Calculated properties

Measurements on TlI (Cmcm) find a cohesive energy of 2.1 eV per atom. Measurements on TlI (phase not stated) find a density of 7.3 g/cm³ (one of two forms listed, form not named).
Q: What does r2SCAN+rVV10 give for rhombohedral TlI (thallium monoiodide) (space group #160)?
A: The density ρ is 6.13 g/cm3, the decomposition energy ΔEd (compound minus competing phases) is 112 meV/atom and the E_coh is 2.52 eV/atom.

Q: What does DFT (r2SCAN) give for orthorhombic Sr2HgS3 (space group #63)?
A: The density ρ is 4.72 g/cm3, the decomposition energy ΔEd (compound minus competing phases) is 31 meV/atom and the E_coh is 3.86 eV/atom.